Formula & Symmetry & Theory & Mean interband ε2 from 800 to 2500 nm \\
\hline
SrRh6Sn6 & Immm & DFT (r2SCAN) & 21 \\
Ta5Ga4 & P63/mcm & DFT (r2SCAN) & 38 \\
YbRuIrSi2 & I-4m2 & DFT (r2SCAN) & 26 \\
Pd6AgSn & P4/mmm & DFT (r2SCAN) & 37 \\
Mn3Ru4Ga & Pmmm & DFT (r2SCAN) & 56 \\
Mg2Pd8P & P4/mmm & DFT (r2SCAN) & 32 \\
Sr2RhAu & Amm2 & DFT (r2SCAN) & 28 \\
ZrRhPd2 & P4/mmm & DFT (r2SCAN) & 16 \\
Ag5TeS6 & C2/m & DFT (r2SCAN) & 21 \\
Hf2TiNi3 & Pmmn & DFT (r2SCAN) & 40 \\
Rh5Pt4 & I4/mmm & DFT (r2SCAN) & 70 \\
LaRh4Sn6 & I-42m & DFT (r2SCAN) & 16 \\
La2IrBr & R-3m & r2SCAN+rVV10 & 15 \\
LaZnSn & P63/mmc & DFT (r2SCAN) & 14 \\
La2Ni4PdAs3 & P-4m2 & DFT (r2SCAN) & 25 \\
WCrNiIr & Pmmm & DFT (r2SCAN) & 41 \\
La2AgZn16 & R3m & DFT (r2SCAN) & 52 \\
ZrTiIr & Pnma & DFT (r2SCAN) & 35 \\
ZrRhAuZn & I-4m2 & DFT (r2SCAN) & 34 \\
Yb3Co2H12 & P-3m1 & DFT (r2SCAN) & 7.8 \\
Ba3Sr2Al5Sn & P-6m2 & DFT (r2SCAN) & 21 \\
CaScGa2 & P4/mmm & DFT (r2SCAN) & 24 \\
ScRu2RhC & P4/mmm & DFT (r2SCAN) & 19 \\
Sc2Pt2Ga & Immm & DFT (r2SCAN) & 25 \\